Computed values

| formula | symmetry | system | functional | result |
|---|---|---|---|---|
| cubic Fe2AlGe | Pm-3m | He_{i}^0, 32-atom supercell | r²SCAN | density of states within about 0.4 eV of the Fermi level 0.705 states/eV per atom |
| tetragonal MgY4Ga3 | P4/mmm | Y_{Ga}^0 (site 1 of 3), 32-atom supercell | LDA | density of states within about 0.4 eV of the Fermi level 0.848 states/eV per atom |
| cubic Rb2LiCdF6 | Fm-3m | - | HSE06 | density of states within about 0.4 eV of the Fermi level 0.434 states/eV per atom |
| tetragonal Zn2AlTe4 | P-42m | Mn_{Zn}, 1 out of 8 | LDA | density of states within about 0.4 eV of the Fermi level 0.457 states/eV per atom; spin polarisation near the Fermi level 19.40 %; net spin moment of the cell 2.559 μB; largest spin moment on one atom 3.874 μB |